Simulation summary

Within r2SCAN, monoclinic CrK2OF5 (space group C2/c) is found to have a largest atomic spin magnetic moment of 0.940 Bohr magnetons.
Neutral gallium on the zinc site (site 1 of 2) in tetragonal zinc gallium oxide (Zn3GaO4) (space group I-42m) (periodic cell with 32 atoms) was studied in PBEsol, where its DOS near E_F (about ±0.4 eV) equals 0.108 states/eV per atom.
Within rVV10, a substitutional chlorine impurity at the selenium site (site 1 of 5) in trigonal hafnium tantalum selenide (Hf4TaSe10) (space group P-3m1) (sublattice concentration 1/40) is found to have a DOS near E_F (about ±0.4 eV) of 0.277 states/eV per atom.
orthorhombic scandium zirconium oxide (Sc2ZrO) (space group Cmmm) was studied in r2SCAN, where its bulk modulus B_0 equals 101 GPa.
Within PBEsol, Sr2Cu2HfSe5 (space group C2/m) is found to have a bulk modulus B_0 of 53 GPa.
A neutral tellurium vacancy defect (4-fold site) in triclinic yttrium lead telluride (Y2PbTe4) (space group P-1) (periodic cell with 35 atoms) was studied in PBEsol (remark: doubtful: the moment doesn't fit the electron count, so bands are partly filled on this k-mesh), where its net spin magnetic moment per cell equals 0.973 Bohr magnetons and its largest atomic spin magnetic moment equals 0.103 Bohr magnetons.
an orthorhombic barium cobaltate(010) slab (space group Cmcm) (t_film = 9.6 Å) was studied in HSE06, where its theoretical electronic band gap equals 2.26 eV.
Within PET-OMAD-S (machine-learned potential), a neutral Y interstitial in Y3RhGa3Si2 (space group P31m) (27-atom cell, from the pure elements) is found to have a formation enthalpy of 5.20 eV.
trigonal tantalum tungsten molybdenum nitride (TaW4MoN6) (space group P3m1) was studied in r2SCAN, where its unit-cell parameter a equals 2.948 Å and its c-axis lattice parameter equals 18.97 Å.
Within r2SCAN, a tetragonal Pd-Au compound Pd4Au5(100) slab (space group I4/mmm) (t_film = 8.5 Å) is found to have an E_vac − E_F of 4.96 eV.
Within PBEsol, L10 CdPd is found to have a formation enthalpy of -0.41 eV per atom.
monoclinic titanium(IV) oxide (space group C2/c) was studied in HSE06, where its theoretical electronic band gap equals 5.08 eV. Experimentally, TiO2 (phase not stated) has a band gap of 3.0 eV (298 K).
cubic W-Ga compound WGa4 (space group Im-3m) was studied in r2SCAN, where its theoretical highest occupied to lowest unoccupied eigenvalue gap equals 0.000 eV.
A substitutional yttrium impurity at the vanadium site in Cu3Au-type Pt3V (sublattice concentration 1/8) was studied in PBEsol, where its DOS near E_F (about ±0.4 eV) equals 0.955 states/eV per atom, its spin polarization around the Fermi energy equals 63.16 % and its largest atomic spin magnetic moment equals 1.448 Bohr magnetons.
a tetragonal rubidium monouranate(100) slab (space group I4/mmm) (t_film = 10.8 Å) was studied in TASK, where its electron affinity (EA) equals 1.87 eV.
Within r²SCAN+rVV10, a tetragonal Nb-Rh-Co compound Nb2RhCo(110) slab (space group P4/mmm) (t_film = 5.9 Å) is found to have a specific surface energy of 2.80 J m-2.